Simulation summary

PBEsol predicts that monoclinic Ag-In-Cu-Sn compound AgInCuSn (Pm) (-2% uniaxial deformation along [001]) has a longest distance from Ag to its first shell of neighbours of 3.298 Å and a mean transverse strain of 0.744 %.
PBEsol gives orthorhombic Mo-Ag compound MoAg (Cmmm) (under biaxial strain of -0.8% in the (001) plane) a longest distance from Ag to its first shell of neighbours of 2.933 Å and a strain normal to the (001) plane of 0.816 %.
PBE gives orthorhombic Ag-Ni-Cu-Al compound AgNiCu2Al4 (Pmmm) (under biaxial strain of +3% in the (001) plane) a longest distance from Ag to its first shell of neighbours of 3.088 Å and a strain normal to the (001) plane of -4.341 %.
r2SCAN predicts that orthorhombic silver antimonide Ag3Sb (Pmm2) (under biaxial strain of -1% in the (100) plane) has a longest distance from Ag to its first shell of neighbours of 3.235 Å and a strain normal to the (100) plane of 1.440 %.
PBE predicts that monoclinic Ag-Cu-Sn compound Ag2CuSn (Pm) (+3.6% uniaxial deformation along [010]) has a longest distance from Ag to its first shell of neighbours of 3.091 Å and a mean transverse strain of -1.327 %.
PBEsol predicts that orthorhombic Ag-Cu-Sn compound Ag3Cu3Sn2 (Amm2) (under biaxial strain of +1.6% in the (001) plane) has a longest distance from Ag to its first shell of neighbours of 3.004 Å and a strain normal to the (001) plane of -2.175 %.
PBEsol gives orthorhombic Ag-Au-Cu-Sn compound Ag3AuCu2Sn2 (Amm2) a longest distance from Ag to its first shell of neighbours of 3.024 Å.
r2SCAN gives orthorhombic W-Ag compound W4Ag3 (Fmm2) (-4.5% uniaxial deformation along [001]) a longest distance from Ag to its first shell of neighbours of 3.244 Å and a mean transverse strain of 1.203 %.